A surface Ga atom (bonded to 3 N, and to C of the adsorbate; 0.1 Å above the adsorbate-free surface's top heavy atom) beside intact adsorbed C2H4 on clean GaN(10-10) surface (adsorbed at a surface density of 1.01 × 10¹⁴ per cm²) was studied in PBEsol ΔSCF on r2SCAN+rVV10 geometries (remark: its lab check passed, but had no case like this), where its ΔBE(Ga 2p3/2) vs. the substrate peak equals 0.08 eV.

Within r2SCAN ΔSCF on r2SCAN+rVV10 geometries, a surface Ga atom (bonded to 3 O, and to C of the adsorbate; 0.1 Å above the adsorbate-free surface's top heavy atom) beside reacted AlMe2Cl (split into CH3AlCl (on Ga and O) and CH3 (on Ga)) on bare (010)-oriented β-Ga2O3 surface (adsorbed at a surface density of 0.73 × 10¹⁴ per cm²) (remark: its lab check passed, but had no case like this; the surface is metastable, as it has a lower form; other products may be lower) is found to have a ΔBE(Ga 2p3/2) vs. the substrate peak of -0.26 eV, an initial-state component of the Ga 2p3/2 binding energy shift with respect to the substrate line of -0.16 eV and a Ga 2p3/2 core-level shift from the substrate line (final-state part only) of -0.10 eV.